Simulation summary

Compound  Symmetry  Case  Theory  Remark  Average volume per atom [Å³/atom]
AsCHf₂  P6₃/mmc, #194  +2% (0001) biaxial strain  PBEsol+SOC  -  15.8
Ca2WSeO8  P2/c  +0.75% uniaxial strain along [100]  r²SCAN  -  12.8
silver(II) sulphate  I4̄, #82  -  PBEsol  -  13.8
CsCu₂P  I4₁/amd, #141  -  PBEsol  -  29.4
Cu3Bi3Te5Se  Cm  -  r²SCAN  doubtful: the cells may differ in a second way, such as a distortion that only some of them made, so their differences needn't come from the stated change  28.8
C₂N₅Nb₆Zr  Imm2, #44  -  PBEsol  -  10.9
N  Cmcm  at 1.5 GPa  rev-vdW-DF2  -  16.7
LiCuVF6  P312  -  CHGNet 0.3.0 (machine-learned potential)  -  11.1
Ag₂S₂SiTe₂Zn  Fmm2, #42  -  PBEsol  -  24.4
AlNb₂O₈V  Cm, #8  (010)-layered antiferromagnetic order  r²SCAN  -  12.3
La₂LiNbO₆  P2₁/c, #14  -  SevenNet-0 (machine-learned potential)  -  13.3
Ge₅Nb₂SiTa  C2, #5  -1.2% (001) biaxial strain  PBEsol  -  15.3